Calculated properties

r2SCAN gives the point defect Ru_i in wurtzite AlN (P63mc) (charge +2) an on-site force constant of Ru (softest direction) of 30.1 eV/Å², an on-site force constant of Ru (intermediate direction) of 42.9 eV/Å² and an on-site force constant of Ru (stiffest direction) of 42.9 eV/Å².